DFT results

Q: What does band alignment in G0W0 (on r²SCAN's bands) give for the (0001) surface of Ba5Ta4O15 [P-3m1]?
A: The IP (G0W0, most stable surface) is 6.22 eV and the electron affinity from one-shot GW is 1.15 eV.

Q: What does band alignment in G0W0 (on r²SCAN's bands) give for AgTaF6 (100) [Fm-3m]?
A: The IP (G0W0, most stable surface) is 9.50 eV and the one-shot GW electron affinity at the most stable facet is 1.97 eV.

Task: estimate the band alignment in G0W0 (on r²SCAN's bands) result for SrGaAsO (10-10) [P6_3mc].
Answer: IP (G0W0, most stable surface) 4.79 eV and electron affinity from one-shot GW 2.25 eV

Task: estimate the band alignment in G0W0 (on r²SCAN's bands) result for BN (110) [F-43m] (remark: about 0.6 eV less on a face of like energy).
Answer: IP (G0W0, most stable surface) 8.64 eV and one-shot GW electron affinity at the most stable facet 2.03 eV
Experiment gives BN (cubic, F-43m) an electron affinity of -0.3 eV.

Q: What does band alignment in G0W0 (on r²SCAN's bands) give for NaBaScSi2O7 (001) [P2_1/m] (remark: about 1.0 eV less on a face of like energy)?
A: The IP (G0W0, most stable surface) is 8.23 eV and the one-shot GW electron affinity at the most stable facet is 0.69 eV.

Task: estimate the band alignment in G0W0 (on r²SCAN's bands) result for SrAu2O4 (121) [I4_1/a] (remark: about 0.4 eV more on a face of like energy).
Answer: IP (G0W0, most stable surface) 7.06 eV and one-shot GW electron affinity at the most stable facet 3.71 eV

Task: estimate the band alignment in G0W0 (on r²SCAN's bands) result for NaBi5Nb4O18 (010) [Cm] (remark: from the mean of two faces 2.1 eV apart).
Answer: IP (G0W0, most stable surface) 6.86 eV and electron affinity from one-shot GW 2.64 eV

Q: What does band alignment in G0W0 (on r²SCAN's bands) give for Sr3Al2O6 (10-1) [P2_1/c]?
A: The IP (G0W0, most stable surface) is 6.90 eV and the electron affinity from one-shot GW is 1.23 eV.

Q: What does band alignment in G0W0 (on r²SCAN's bands) give for HoClF2 (210) [Pnma] (remark: 4f levels left out)?
A: The IP (G0W0, most stable surface) is 10.14 eV and the one-shot GW electron affinity at the most stable facet is 1.41 eV.

Task: estimate the band alignment in G0W0 (on r²SCAN's bands) result for Sr3SbBO3 (11-28) [P6_3/mmc] (remark: about 1.3 eV less on a face of like energy).
Answer: IP (G0W0, most stable surface) 4.92 eV and electron affinity from one-shot GW 1.23 eV

Task: estimate the band alignment in G0W0 (on r²SCAN's bands) result for the (001) surface of KC4ON3H2 [P21/c].
Answer: IP (G0W0, most stable surface) 6.60 eV and one-shot GW electron affinity at the most stable facet -0.44 eV

Task: estimate the band alignment in G0W0 (on r²SCAN's bands) result for MgC2S2O6F6 (0001) [R-3].
Answer: IP (G0W0, most stable surface) 10.68 eV and one-shot GW electron affinity at the most stable facet -0.59 eV

Task: estimate the band alignment in G0W0 (on r²SCAN's bands) result for ZnBeGe2N4 (100) [Pc] (remark: from the mean of two faces 0.6 eV apart).
Answer: IP (G0W0, most stable surface) 7.38 eV and electron affinity from one-shot GW 3.04 eV

Q: What does band alignment in G0W0 (on r²SCAN's bands) give for the (131) surface of Y5ScN6 [C2/m]?
A: The IP (G0W0, most stable surface) is 4.10 eV and the one-shot GW electron affinity at the most stable facet is 2.98 eV.

Task: estimate the band alignment in G0W0 (on r²SCAN's bands) result for the (001) surface of Mg2GeO4 [Imma].
Answer: IP (G0W0, most stable surface) 8.99 eV and one-shot GW electron affinity at the most stable facet 2.60 eV

Task: estimate the band alignment in G0W0 (on r²SCAN's bands) result for Cd2ZnS3 (100) [Imm2].
Answer: IP (G0W0, most stable surface) 7.17 eV and electron affinity from one-shot GW 4.55 eV